## Li3Hg2Tl (P4/mmm)
DFT (r2SCAN) results
D(E<sub>F</sub>): 0.29 per eV per atom

## Ba<sub>4</sub>OI<sub>6</sub> (#186)
r2SCAN+rVV10 results
mean atoms-in-molecules (AIM) charge on Ba: 1.51 e
mean atoms-in-molecules (AIM) charge on O: -1.45 e
mean atoms-in-molecules (AIM) charge on I: -0.76 e

## Ca<sub>3</sub>Ce<sub>2</sub>ThAs<sub>6</sub> (#12)
hybrid DFT (HSE06) results
computed E<sub>g</sub> (direct): 1.16 eV
computed E<sub>g</sub>^SOC: 0.88 eV
computed minimum direct band gap with spin-orbit coupling: 0.98 eV

## TiRhAl (#189)
DFT (r2SCAN) results
intraband plasma frequency: 1.55 eV
Fermi velocity v<sub>F</sub> (rms): 2.15 ×10⁵ m/s
λ × ρ<sub>0</sub>: 50.5 ×10⁻¹⁶ Ω m²
ω<sub>p</sub>,min: 1.53 eV
maximum Drude plasma frequency: 1.60 eV
ρ<sub>0λ</sub> along the best axis: 49.2 ×10⁻¹⁶ Ω m²

## Ti<sub>5</sub>Mn<sub>4</sub>Ga (#123)
DFT (r2SCAN) results
R(450 nm): 52 %
R(550 nm): 53 %
R(633 nm): 54 %
R(650 nm): 54 %

## Na<sub>5</sub>AuO<sub>2</sub>Se (#123)
DFT (r2SCAN) results
Au 5d orbital occupancy per atom: 9.4
VBM-referenced center of mass of the occupied Au 5d partial DOS: -3.13 eV
O 2p orbital occupancy per atom: 5.3
VBM-referenced center of mass of the occupied O 2p partial DOS: -2.17 eV
Se 4p orbital occupancy per atom: 5.3
VBM-referenced center of mass of the occupied Se 4p partial DOS: -1.09 eV

## Ba<sub>5</sub>Ti<sub>4</sub>MoO<sub>15</sub> (#65)
r2SCAN+U results
O 2p orbital occupancy per atom: 5.1
occupied O 2p band center relative to the Fermi level: -3.58 eV

## BaLaIO6 (P312)
hybrid DFT (HSE06) results
computed band-gap energy: 3.89 eV

## YCu<sub>2</sub>Au<sub>4</sub> (#139)
DFT (r2SCAN) results
Re(ε) at 633 nm: -9.6
imaginary part of the dielectric constant at a wavelength of 633 nm: 14

## TlAgSe (#187)
hybrid DFT (HSE06) results
computed band-gap energy: 0.11 eV

## EuNi9Si2 (I41/amd)
DFT (r2SCAN) results
heat of formation: -0.37 eV/atom

## CrB-type HfAl
DFT (r2SCAN) results
Al quadrupolar coupling magnitude: 7.26 MHz
highest ν<sub>NQR</sub>(Al): 2.15 MHz

## Ti<sub>2</sub>NbZn (#139)
DFT (r2SCAN) results
magnetization M: 0.17 μ_B/atom

## Fr<sub>6</sub>NiSi<sub>2</sub>O<sub>8</sub> (#2)
r2SCAN+U results
Ni 3d orbital occupancy per atom: 8.5
VBM-referenced center of mass of the occupied Ni 3d partial DOS: -1.26 eV
Si 3p orbital occupancy per atom: 0.9
VBM-referenced center of mass of the occupied Si 3p partial DOS: -3.83 eV
O 2p orbital occupancy per atom: 5.2
VBM-referenced center of mass of the occupied O 2p partial DOS: -2.46 eV

## LiCuO<sub>2</sub> (#12)
hybrid DFT (HSE06) results
computed E<sub>g</sub> (direct): 2.81 eV
computed E<sub>g</sub>^SOC: 2.32 eV

## Th3B2C3 (P2/m)
DFT (r2SCAN) results
stiffness coefficient c<sub>44</sub>: 61.5 GPa
stiffness coefficient c<sub>55</sub>: 81.1 GPa
stiffness coefficient c<sub>66</sub>: 97.1 GPa
stiffness coefficient c<sub>15</sub>: -13.8 GPa
stiffness coefficient c<sub>25</sub>: 6.0 GPa
stiffness coefficient c<sub>35</sub>: -25.8 GPa